First-principles data

NbRhSi (Pnma, No. 62), neutral Nb on the Rh site (Nb_Rh), 24 atoms per supercell; DFT-HSE06; density of states within about 0.4 eV of the Fermi level 0.346 states/eV per atom
TaMo3S7Se (P3m1, No. 156); DFT-r2SCAN; density of states within about 0.4 eV of the Fermi level 0.188 states/eV per atom
ordered Hf0.6Ti0.4N (I4/mmm, No. 139); r2SCAN+SOC; volume 10.9 Å³ per atom
Sr2AgGeSi2 (Fmmm, No. 69), substitutional Ga on the Si site (Ga_Si), substituted fraction x = 1/8; DFT-PBEsol; density of states within about 0.4 eV of the Fermi level 0.294 states/eV per atom
ScRh6Ga5 (Cmmm), (010) surface, 12.8 Å film; MS0 (remark: doubtful: it includes the strain energy of another functional's geometry); surface energy 1.62 J/m²
ScPtIn2 (I4/mmm), (100) surface, 11.2 Å film; DFT-HSE06; calculated band gap 0.00 eV
La2Pt4ZnGa3 (P-4m2, No. 115); DFT-PBEsol; density of states within about 0.4 eV of the Fermi level 0.622 states/eV per atom
Pd5Au7, (100)-cut slab, film thickness ca. 13 Å, Miller–Bravais indices {10-12} in the hexagonal parent, Ag substitution at the outermost Au positions; DFT-r2SCAN; density of states within about 0.2 eV of the Fermi level 0.484 states/eV per atom
trilithium arsenide (Immm, No. 71); DFT-PBEsol; static permittivity 20.3
Mg6Pd5Sn (C2/m, No. 12), neutral interstitial N (N_i), supercell size: 24 atoms, reference: pure elements; DFT-PBEsol; defect formation energy 0.75 eV
Ta6SbAs8P3 (P1, No. 1), dopants on nearby sites; DFT-r2SCAN (remark: doubtful: the reference from which the result counts may be unsound); interaction energy of the pair (negative for attraction) -0.051 eV
AgZn5 (P-62m, No. 189), neutral Zn vacancy (V_Zn) (next to 2 Ag and 10 Zn), 36 atoms per supercell; DFT-r2SCAN; density of states within about 0.4 eV of the Fermi level 0.192 states/eV per atom
zinc telluride (C222, No. 21); DFT-r2SCAN; onset of strong absorption (10 per μm) 2.432 eV; reflectance at 589 nm 36.24 %; refractive index at 589 nm 4.018; extinction coefficient at 589 nm 0.158; refractive index at 193 nm 1.292; extinction coefficient at 193 nm 2.366 [observed: ZnTe (cubic, point group -43m, F-43m): refractive index 2.93 (single crystal, at 690 nm)]
Sr2SbSnP(010) (P2_1/m, No. 11), t_film = 4.4 Å; DFT-HSE06; surface energy 0.50 J/m²
triiron tetraoxide (Amm2, No. 38), substitutional Be on the Fe site (Be_Fe) (site 1 of 2), substituted fraction x = 1/18; DFT-r2SCAN; lattice constant a 9.840 Å; lattice constant b 2.783 Å; lattice constant c 9.805 Å; change in volume per atom -0.218 %
ZnSiSbAs (I2_12_12_1, No. 24); DFT (LDA); energy of formation 0.04 eV per atom
A15 triniobium aluminide (Pm-3n, No. 223), substitutional Fe on the Nb site (Fe_Nb), substituted fraction x = 1/24; DFT-PBEsol; density of states within about 0.4 eV of the Fermi level 1.188 states/eV per atom
KLi2AsBr6 (R-3), (11-20) surface, 13.4 Å film; TASK; electron affinity 3.62 eV
Ba2CuPoO6 (Fm-3m); DFT-PBEsol; density of states within about 0.4 eV of the Fermi level 0.280 states/eV per atom
MgZn2O3 (C2221), Cu substituting for Mg, 1 in 8; DFT-PBEsol; substitution energy 5.03 eV
Li2MnTeO6 (C2), neutral Te-on-Li antisite (6-fold site), 30-atom cell; DFT-HSE06 (remark: doubtful); calculated widest gap near the Fermi level 2.067 eV
BaBi2O4 (R-3m); r2SCAN+D3(BJ); hole mass (harmonic mean over directions) 1.268 m_e
Rb2IrO2F4(110) (C2/m, No. 12), t_film = 15.5 Å; DFT (LDA); density of states within about 0.2 eV of the Fermi level 0.566 states/eV per atom; spin polarisation near the Fermi level 96.85 %; largest spin moment on one atom 0.402 μB
HfRu2Si2 (I4/mmm, No. 139), substitutional Ge on the Si site (Ge_Si), substituted fraction x = 1/10; PET-OMat-S (machine-learned potential); substitution energy 0.91 eV